DFT results

Crystal & Case & Functional & Remark & Smallest-magnitude principal value of the ⁶⁹Ga hyperfine tensor [MHz] & ⁶⁹Ga A-tensor eigenvalue of intermediate magnitude [MHz] & ⁶⁹Ga A-tensor eigenvalue of largest magnitude [MHz] \\
\hline
wurtzite GaN & Au at an interstitial site, charge +2, spin 1/2, about Cs symmetry, nucleus: Ga with 4 N at 1.90 to 2.01 Å and 1 Ga at 2.73 Å, 5.69 Å from the atom with the most spin & HSE06 & the isotropic part lacks core polarization & -4.02 & -4.51 & -5.35 \\